Relaxed structures from a DFT study of CH2CHCC adsorbed on Al/Ru-terminated RuAl(110)

They can include metastable forms and reference structures, such as a clean host or a free molecule. Learned potentials proposed many of the starting structures, and made any amorphous part.

A slab (Al32C4H3Ru32), relaxed in rev-vdW-DF2 with the first 32 atoms held:
71
Lattice="10.3674 0 0 -3.4558 9.7744 0 0 0 22.5" pbc="T T F"
Ru 0.864 1.222 6
Al 3.456 1.222 6
Ru 6.048 1.222 6
Al 8.639 1.222 6
Al 0 3.665 6
Ru 2.592 3.665 6
Al 5.184 3.665 6
Ru 7.776 3.665 6
Ru -0.864 6.109 6
Al 1.728 6.109 6
Ru 4.32 6.109 6
Al 6.912 6.109 6
Al -1.728 8.553 6
Ru 0.864 8.553 6
Al 3.456 8.553 6
Ru 6.048 8.553 6
Al 0 0 8.116
Ru 2.592 0 8.116
Al 5.184 0 8.116
Ru 7.776 0 8.116
Ru -0.864 2.444 8.116
Al 1.728 2.444 8.116
Ru 4.32 2.444 8.116
Al 6.912 2.444 8.116
Al -1.728 4.887 8.116
Ru 0.864 4.887 8.116
Al 3.456 4.887 8.116
Ru 6.048 4.887 8.116
Ru -2.592 7.331 8.116
Al 0 7.331 8.116
Ru 2.592 7.331 8.116
Al 5.184 7.331 8.116
Ru 0.864 1.225 10.212
Al 3.465 1.227 10.229
Ru 6.059 1.226 10.21
Al 8.663 1.215 10.242
Ru 7.754 3.631 10.16
Al 0.029 3.657 10.245
Ru 2.591 3.677 10.217
Al 5.172 3.669 10.178
Ru -0.862 6.127 10.207
Al 1.729 6.1 10.227
Ru 4.318 6.108 10.222
Al 6.899 6.118 10.244
Ru 6.054 8.545 10.223
Al -1.732 8.565 10.226
Ru 0.87 8.557 10.204
Al 3.456 8.561 10.212
Al 8.646 4.753 12.06
Ru 7.772 -0.001 12.31
Al 1.833 2.414 12.305
Al 6.99 2.427 12.345
Ru 4.395 2.552 12.294
Al 3.383 4.949 12.346
Al -0.002 7.322 12.326
Al 5.134 7.35 12.3
Ru 2.554 7.376 12.295
Ru -0.846 9.764 12.308
Al 6.913 9.753 12.343
Al 5.17 0.062 12.355
Ru -0.767 2.44 12.409
Ru 6.036 4.875 12.419
Ru -2.57 7.31 12.435
Ru 0.814 4.837 12.493
C 7.458 5.555 13.59
C -1.667 5.95 13.902
H -1 3.278 14.276
C -0.095 3.977 14.277
C -0.377 5.405 14.327
H 0.666 3.608 14.971
H 0.234 6.021 14.994

A slab (Al32C4H3Ru32), relaxed in rev-vdW-DF2 with the first 32 atoms held:
71
Lattice="10.3674 0 0 -3.4558 9.7744 0 0 0 22.5" pbc="T T F"
Ru 0.864 1.222 6
Al 3.456 1.222 6
Ru 6.048 1.222 6
Al 8.639 1.222 6
Al 0 3.665 6
Ru 2.592 3.665 6
Al 5.184 3.665 6
Ru 7.776 3.665 6
Ru -0.864 6.109 6
Al 1.728 6.109 6
Ru 4.32 6.109 6
Al 6.912 6.109 6
Al -1.728 8.553 6
Ru 0.864 8.553 6
Al 3.456 8.553 6
Ru 6.048 8.553 6
Al 0 0 8.116
Ru 2.592 0 8.116
Al 5.184 0 8.116
Ru 7.776 0 8.116
Ru -0.864 2.444 8.116
Al 1.728 2.444 8.116
Ru 4.32 2.444 8.116
Al 6.912 2.444 8.116
Al -1.728 4.887 8.116
Ru 0.864 4.887 8.116
Al 3.456 4.887 8.116
Ru 6.048 4.887 8.116
Ru -2.592 7.331 8.116
Al 0 7.331 8.116
Ru 2.592 7.331 8.116
Al 5.184 7.331 8.116
Ru 0.861 1.224 10.226
Al 3.448 1.234 10.185
Ru 6.041 1.218 10.206
Al 8.633 1.214 10.221
Ru 7.765 3.649 10.183
Ru 2.572 3.676 10.232
Al 5.167 3.659 10.222
Ru -0.87 6.122 10.226
Al 1.734 6.09 10.212
Ru 4.315 6.108 10.209
Al 6.894 6.095 10.213
Ru 6.072 8.541 10.218
Al -1.725 8.564 10.248
Ru 0.883 8.573 10.182
Al 3.479 8.564 10.203
Al 0.003 3.682 10.253
Al 8.566 4.865 12.242
Al 0.219 7.316 12.175
Al 10.333 0.016 12.306
Al 1.693 2.438 12.347
Ru 4.264 2.381 12.296
Al 6.872 2.436 12.336
Ru 9.471 2.434 12.307
Ru 6.007 4.859 12.303
Ru 2.71 7.303 12.272
Al 5.261 7.336 12.34
Al 1.747 9.748 12.335
Ru 4.308 9.766 12.314
Al 3.428 4.834 12.36
Ru -2.543 7.282 12.427
Ru -0.854 9.749 12.431
Ru 0.8 4.865 12.532
C -1.108 8.225 13.613
C -1.062 6.908 13.925
C -0.012 6.022 14.401
C -0.12 4.598 14.518
H -1.12 4.159 14.638
H 0.806 6.523 14.935
H 0.63 4.099 15.138

A slab (Al32C4H3Ru32), relaxed in rev-vdW-DF2 with the first 32 atoms held:
71
Lattice="10.3674 0 0 -3.4558 9.7744 0 0 0 22.5" pbc="T T F"
Ru 0.864 1.222 6
Al 3.456 1.222 6
Ru 6.048 1.222 6
Al 8.639 1.222 6
Al 0 3.665 6
Ru 2.592 3.665 6
Al 5.184 3.665 6
Ru 7.776 3.665 6
Ru -0.864 6.109 6
Al 1.728 6.109 6
Ru 4.32 6.109 6
Al 6.912 6.109 6
Al -1.728 8.553 6
Ru 0.864 8.553 6
Al 3.456 8.553 6
Ru 6.048 8.553 6
Al 0 0 8.116
Ru 2.592 0 8.116
Al 5.184 0 8.116
Ru 7.776 0 8.116
Ru -0.864 2.444 8.116
Al 1.728 2.444 8.116
Ru 4.32 2.444 8.116
Al 6.912 2.444 8.116
Al -1.728 4.887 8.116
Ru 0.864 4.887 8.116
Al 3.456 4.887 8.116
Ru 6.048 4.887 8.116
Ru -2.592 7.331 8.116
Al 0 7.331 8.116
Ru 2.592 7.331 8.116
Al 5.184 7.331 8.116
Ru 0.861 1.215 10.204
Al 3.464 1.224 10.228
Ru 6.036 1.219 10.217
Al 8.637 1.212 10.229
Al 5.201 3.642 10.244
Al -0.014 3.666 10.226
Ru 2.575 3.658 10.207
Ru 7.772 3.665 10.212
Ru -0.855 6.106 10.224
Al 1.715 6.118 10.245
Ru 4.344 6.141 10.159
Al 6.925 6.09 10.241
Ru 6.048 8.541 10.21
Al -1.736 8.55 10.213
Ru 0.864 8.555 10.222
Al 3.449 8.563 10.178
Al 3.584 4.926 12.061
Ru 2.536 0.021 12.296
Al 5.101 0.049 12.346
Ru -0.849 2.431 12.308
Al 1.735 2.448 12.326
Al 6.974 2.357 12.305
Al -1.707 4.893 12.343
Ru -2.593 7.335 12.31
Al 5.224 7.264 12.344
Al -0.035 7.372 12.3
Ru 4.242 9.669 12.294
Ru 6.083 4.799 12.408
Ru 0.891 4.874 12.436
Ru 2.599 7.348 12.419
Al 6.848 9.768 12.355
Ru 4.351 2.51 12.493
C 2.432 5.782 13.59
C 2.474 4.479 13.903
C 3.418 3.444 14.326
C 4.858 3.656 14.277
H 5.215 4.743 14.281
H 3.042 2.663 14.993
H 5.457 3.06 14.971

A slab (Al32C4H3Ru32), relaxed in rev-vdW-DF2 with the first 32 atoms held:
71
Lattice="10.3674 0 0 -3.4558 9.7744 0 0 0 22.5" pbc="T T F"
Ru 0.864 1.222 6
Al 3.456 1.222 6
Ru 6.048 1.222 6
Al 8.639 1.222 6
Al 0 3.665 6
Ru 2.592 3.665 6
Al 5.184 3.665 6
Ru 7.776 3.665 6
Ru -0.864 6.109 6
Al 1.728 6.109 6
Ru 4.32 6.109 6
Al 6.912 6.109 6
Al -1.728 8.553 6
Ru 0.864 8.553 6
Al 3.456 8.553 6
Ru 6.048 8.553 6
Al 0 0 8.116
Ru 2.592 0 8.116
Al 5.184 0 8.116
Ru 7.776 0 8.116
Ru -0.864 2.444 8.116
Al 1.728 2.444 8.116
Ru 4.32 2.444 8.116
Al 6.912 2.444 8.116
Al -1.728 4.887 8.116
Ru 0.864 4.887 8.116
Al 3.456 4.887 8.116
Ru 6.048 4.887 8.116
Ru -2.592 7.331 8.116
Al 0 7.331 8.116
Ru 2.592 7.331 8.116
Al 5.184 7.331 8.116
Ru 0.873 1.235 10.19
Al 3.458 1.234 10.205
Ru 6.06 1.215 10.217
Al 8.633 1.222 10.227
Al -0.002 3.668 10.216
Ru 2.587 3.67 10.207
Al 5.184 3.661 10.206
Ru 7.773 3.664 10.207
Ru -0.86 6.112 10.229
Al 1.731 6.123 10.219
Ru 4.31 6.097 10.193
Al 6.922 6.112 10.222
Al -1.73 8.547 10.212
Al 3.448 8.541 10.237
Ru 0.858 8.557 10.201
Ru 6.04 8.562 10.26
Ru 2.591 0.035 12.285
Al 5.127 0.048 12.27
Al 0.024 0.069 12.308
Al 6.908 2.426 12.338
Ru -0.862 2.459 12.295
Al 1.71 2.462 12.339
Ru 4.292 2.483 12.299
Ru 6.047 4.832 12.293
Al -1.726 4.881 12.338
Ru 0.875 4.901 12.292
Al 3.446 4.926 12.348
Al 5.156 7.224 12.272
Al 0.018 7.359 12.34
Ru -2.586 7.343 12.41
Ru 2.593 7.357 12.384
Ru 4.27 9.764 12.473
C 6.599 8.08 13.7
C 5.44 8.692 13.946
C 3.024 8.906 14.171
H 2.852 7.761 14.262
C 4.353 9.34 14.579
H 2.208 9.43 14.689
H 7.953 0.328 15.348

A slab (Al32C4H3Ru32), relaxed in rev-vdW-DF2 with the first 32 atoms held:
71
Lattice="10.3674 0 0 -3.4558 9.7744 0 0 0 22.5" pbc="T T F"
Ru 0.864 1.222 6
Al 3.456 1.222 6
Ru 6.048 1.222 6
Al 8.639 1.222 6
Al 0 3.665 6
Ru 2.592 3.665 6
Al 5.184 3.665 6
Ru 7.776 3.665 6
Ru -0.864 6.109 6
Al 1.728 6.109 6
Ru 4.32 6.109 6
Al 6.912 6.109 6
Al -1.728 8.553 6
Ru 0.864 8.553 6
Al 3.456 8.553 6
Ru 6.048 8.553 6
Al 0 0 8.116
Ru 2.592 0 8.116
Al 5.184 0 8.116
Ru 7.776 0 8.116
Ru -0.864 2.444 8.116
Al 1.728 2.444 8.116
Ru 4.32 2.444 8.116
Al 6.912 2.444 8.116
Al -1.728 4.887 8.116
Ru 0.864 4.887 8.116
Al 3.456 4.887 8.116
Ru 6.048 4.887 8.116
Ru -2.592 7.331 8.116
Al 0 7.331 8.116
Ru 2.592 7.331 8.116
Al 5.184 7.331 8.116
Ru 0.892 1.211 10.238
Ru 6.075 1.207 10.22
Al 3.486 1.268 10.188
Al 8.658 1.252 10.224
Al -0.003 3.64 10.243
Ru 2.59 3.687 10.196
Al 5.194 3.653 10.201
Ru 7.782 3.672 10.237
Ru -0.851 6.1 10.232
Al 1.741 6.137 10.204
Ru 4.34 6.092 10.204
Al 6.942 6.125 10.241
Al 3.413 8.515 10.19
Ru 6.004 8.523 10.16
Ru 0.817 8.584 10.219
Al -1.756 8.529 10.264
Al 6.643 9.651 12.164
Ru 4.41 2.47 12.305
Ru 0.884 4.946 12.286
Al 3.479 4.903 12.335
Ru 6.059 4.861 12.293
Ru 2.581 7.334 12.326
Al 5.178 7.287 12.324
Al -0.018 7.377 12.314
Ru 4.17 9.739 12.26
Ru 2.521 0.111 12.365
Ru -0.679 2.365 12.443
Al 7.032 2.447 12.361
Al 1.874 2.605 12.38
Al -1.707 4.887 12.366
Al 1.624 9.764 12.351
Ru -2.584 7.361 12.537
C 0.75 1.173 13.436
C -2.286 9.713 13.867
C -2.802 8.522 14.49
C -2.011 7.352 14.685
H -0.935 7.474 14.838
H 6.569 8.579 14.946
H 7.911 6.542 15.265
